Calculated properties

orthorhombic Al<sub>3</sub>RhGa<sub>2</sub> (Immm) by hybrid DFT (HSE06) => electronic DOS in a window of about ±0.2 eV centered on the Fermi energy 0.248 states/eV per atom